compound, case, functional, remark, magnetic moment [Bohr magnetons per atom]
LiYbO2, "(001) film, about 7 Å thick, with Fe for the outermost Yb", HSE06+SOC, 4f moments left out, 0.83